A self-trapped hole in Cu2HgGeSeS3 (Cm) was studied in DFT (r2SCAN) (remark: no self-trapped carrier was found), where its self-trapping energy equals 0.00 eV.
Within r2SCAN with HSE06 band edges, interstitial H in gamma-Ge3N4 (Fd-3m) (in equilibrium with the phases into which the crystal would decompose) is found to have a ΔE_f(q = +1) with the Fermi energy at the VBM of 0.19 eV and a ΔE_f(q = -1) with the Fermi energy at the VBM of 5.62 eV.
Within r2SCAN with HSE06 band edges, a Si_{O} center in cubic yttrium(III) oxide (No. 206) (under the most favorable growth conditions for the defect) is found to have a ΔE_f(q = +4) with the Fermi energy at the VBM of -10.00 eV, a ΔE_f(q = +3) with the Fermi energy at the VBM of -6.75 eV, a ΔE_f(q = +1) with the Fermi energy at the VBM of 0.64 eV, a ΔE_f(q = 0) with the Fermi energy at the VBM of 4.02 eV, a ΔE_f(q = -1) with the Fermi energy at the VBM of 8.84 eV and a ΔE_f(q = -2) with the Fermi energy at the VBM of 13.63 eV.
Sb on Ge's site in CaZrGeO5 (P-1) was studied in hybrid DFT (HSE06), where its (+1/−1) charge transition level above the VBM equals 3.45 eV and its (+1/−1) charge transition level below the CBM equals 2.22 eV.
Si vacancy in beta-Ca2SiO4 (P21/c) was studied in r2SCAN with HSE06 band edges (remark: further charges may be stable), where its (+2/+1) charge transition level above the VBM equals 1.35 eV, its (+2/+1) charge transition level below the CBM equals 5.29 eV, its (+1/0) charge transition level above the VBM equals 1.69 eV, its (+1/0) charge transition level below the CBM equals 4.96 eV, its (0/−2) charge transition level above the VBM equals 2.62 eV and its (0/−2) charge transition level below the CBM equals 4.02 eV.
The (10-1) surface of InAl3N4 (Cm) (ending in N over 2 Al, N and InAlN2, from the bulk band edges) was studied in hybrid DFT (HSE06), where its E_vac − E_VBM equals 6.74 eV.
Within r2SCAN+rVV10 with HSE06 band edges, a Sn_{Bi} center in paraguanajuatite (bismuth triselenide) (remark: further charges may be stable) is found to have a (+1/−1) charge transition level above the VBM of 0.52 eV and a (+1/−1) charge transition level below the CBM of 0.30 eV.
The (100) surface of SrMnO(BO3) (Pnma) (ending in O over B) was studied in r2SCAN+U, where its Δz of surface O (positive away from the slab center) equals -0.41 angstrom.
A V_{Sr} center in SrCa(CO3)2 (No. 26) was studied in r2SCAN with HSE06 band edges (remark: further charges may be stable), where its unpaired-electron count n_unp at a net charge of 0 equals 0.00, its unpaired-electron count n_unp at a net charge of -1 equals 1 and its unpaired-electron count n_unp at a net charge of -2 equals 0.00.
Within hybrid DFT (HSE06), Dy on Sn's site in TiSn3O8 (Immm) (site 2b at 0 0.5 0.5) (remark: further charges may be stable) is found to have an E_ZPL (electron capture, initial charge 0) of 3.37 eV, a Franck–Condon relaxation energy on electron trapping by the 0 charge state of 1.39 eV, an average phonon energy ⟨ħω⟩ for electron trapping at a defect of charge 0 of 52 meV, a Huang–Rhys factor (lower bound) for electron capture in the 0 charge state of 26.9, a classical energy barrier to non-radiative electron capture by the defect in charge state 0 of 0.70 eV and an emission maximum assuming radiative electron capture by a center of charge 0 of 1.97 eV.
Within DFT (r2SCAN), a (110) slab of platinum pernitride (PtN2) (No. 205) (terminated by PtN2 (out of Pt2N2) over N) is found to have a WF of 4.56 eV.
Within r2SCAN+rVV10 with HSE06 band edges, a V_{Cl} center in gold monochloride (AuCl) (No. 141) is found to have an unpaired-electron count n_unp at a net charge of +1 of 0.00, an unpaired-electron count n_unp at a net charge of 0 of 1 and an unpaired-electron count n_unp at a net charge of -1 of 0.00.
An Al_{Zn} center in ZnAlAsSe (No. 160) (under the most favorable growth conditions for the defect) was studied in r2SCAN with HSE06 band edges, where its formation energy ΔE_f with the Fermi level at the center of the bandgap equals 0.11 eV.
A (101) slab of Ag2GaAlSe4 (No. 82) (terminated by Se over Al, from the bulk band edges) was studied in r2SCAN+rVV10, where its E_vac − E_VBM equals 5.91 eV.
Within r2SCAN with HSE06 band edges, a Se_{As} center in rhodium diarsenide (RhAs2) (No. 14) (4e position (0.34, 0.63, 0.13), grown under conditions most conducive to this defect) (remark: further charges may be stable) is found to have a ΔE_f(q = +1) with the Fermi energy at the VBM of 0.04 eV and a ΔE_f(q = 0) with the Fermi energy at the VBM of 0.75 eV.
The (10-1) surface of KGdGeS4 (P21) (ending in Gd over S, from the bulk band edges) was studied in hybrid DFT (HSE06), where its E_vac − E_VBM equals 5.86 eV.